Computed values

formula  symmetry  case  theory  calculated band-gap energy (Eg) in the PV cell [eV]
CsSnSbTe3  P21/m  light: sun, lifetime: 1, gap: G0W0, bands: semilocal  G0W0@r2SCAN, with r2SCAN's spin-orbit correction  1.14
InCdAsS  Pca2_1  light: sun, lifetime: 1, gap: HSE06, bands: semilocal  HSE06, with r2SCAN's spin-orbit correction  1.18